Within a search for hops corrected in HSE06 (with a learned potential, which alone relaxed some or all structures), Gd2UO6 (P-3m1, No. 164) (ion: O, by: vacancy, directions: 1) is found to have an O vacancy migration barrier along the lowest-energy path (HSE06) of 0.13 eV. Within HSE06 (on a learned potential's structures, which DFT didn't relax again where its forces were small, with any size correction from that potential's own relaxations, and in HSE06's lattice), Ba2InAlO5 (P6_3/mmc, No. 194) is found to have an O vacancy migration barrier along the lowest-energy path (HSE06) of 0.51 eV. Cr3BO6 (Pnma, No. 62) (ion: O, by: vacancy, directions: 1) was studied in a search for hops corrected in HSE06 (with a learned potential, which alone relaxed some or all structures) (remark: here with no correction for the supercell's size), where its O vacancy migration barrier along the lowest-energy path (HSE06) equals 1.77 eV. Within a search for hops corrected in HSE06 (with a learned potential, which alone relaxed some or all structures), Li4WO5 (P-1) (ion: O, by: vacancy, directions: 1) (remark: here with no correction for the supercell's size) is found to have an O vacancy migration barrier along the lowest-energy path (HSE06) of 2.37 eV. inverse spinel CuGa2O4 (Imma, No. 74) was studied in HSE06 (on a learned potential's structures, which DFT didn't relax again where its forces were small, with any size correction from that potential's own relaxations, and in HSE06's lattice) (remark: here with no correction for the supercell's size), where its O vacancy migration barrier along the lowest-energy path (HSE06) equals 0.75 eV. Hf2O3S (P4/nmm) (ion: O, by: vacancy, directions: 1) was studied in a search for hops corrected in HSE06 (with a learned potential, which alone relaxed some or all structures) (remark: here with no correction for the supercell's size), where its O vacancy migration barrier along the lowest-energy path (HSE06) equals 0.36 eV. cubic CoO (Fm-3m, No. 225) (ion: O, by: vacancy, directions: 1) was studied in a search for hops corrected in HSE06 (with a learned potential, which alone relaxed some or all structures) (remark: here with no correction for the supercell's size), where its O vacancy migration barrier along the lowest-energy path (HSE06) equals 1.73 eV. Within HSE06 (on a learned potential's structures, which DFT didn't relax again where its forces were small, with any size correction from that potential's own relaxations, and in HSE06's lattice), MgTa2O6 (I41/amd) (ion: O, by: vacancy, directions: 1) (remark: here with no correction for the supercell's size) is found to have an O vacancy migration barrier along the lowest-energy path (HSE06) of 0.42 eV. weberite-type La3TaO7 (Cmcm) was studied in HSE06 (on a learned potential's structures, which DFT didn't relax again where its forces were small, with any size correction from that potential's own relaxations, and in HSE06's lattice) (remark: here with no correction for the supercell's size), where its O vacancy migration barrier along the lowest-energy path (HSE06) equals 0.85 eV. Li4ZnTeO6 (Fddd, No. 70) (ion: O, by: vacancy, directions: 1) was studied in HSE06 (on a learned potential's structures, which DFT didn't relax again where its forces were small, with any size correction from that potential's own relaxations, and in HSE06's lattice) (remark: here with no correction for the supercell's size), where its O vacancy migration barrier along the lowest-energy path (HSE06) equals 2.43 eV. Within HSE06 (on a learned potential's structures, which DFT didn't relax again where its forces were small, with any size correction from that potential's own relaxations, and in HSE06's lattice), Mg6CoO7 (R-3) (ion: O, by: vacancy, directions: 1) (remark: here with no correction for the supercell's size) is found to have an O vacancy migration barrier along the lowest-energy path (HSE06) of 2.12 eV. Within HSE06 (on a learned potential's structures, which DFT didn't relax again where its forces were small, with any size correction from that potential's own relaxations, and in HSE06's lattice), LaLuTiO5 (Pnma) (ion: O, by: vacancy, directions: 1) is found to have an O vacancy migration barrier along the lowest-energy path (HSE06) of 0.22 eV.